Calculated properties

LaYCu₂Hf₄N₈ (Amm2) by HSE06 => Debye temperature ΘD from the average sound velocity 507.7 K